DFT results

- monoclinic HfO2 (No. 14), Li_i-Ba_Hf complex, charge 0, spin 1/2, about C1 symmetry, nucleus: Hf with 7 O at 1.96 to 2.30 Å, 2.3 Å from the atom with the most spin: PBEsol on HSE06 geometries (remark: this charge is never the stable one; the isotropic part lacks core polarization) A_iso(¹⁷⁷Hf) -12.7 MHz, ¹⁷⁷Hf dipolar HFC A_dip (A∥ = A_iso + 2A_dip) -0.46 MHz